First-principles data

formula & space group & system & functional & Seebeck coefficient at 900 K (doping 1e+18 per cm³) [μV/K] & Seebeck coefficient at 900 K (doping 1e+19 per cm³) [μV/K] & Seebeck coefficient at 900 K (doping 1e+20 per cm³) [μV/K] & Seebeck coefficient at 900 K (doping 1e+21 per cm³) [μV/K] \\
\hline
Ba$_4$OBr$_6$ & P6$_3$mc, No. 186 & conduction-band electrons & r2SCAN + SOC & -746 & -548 & -350 & -157 \\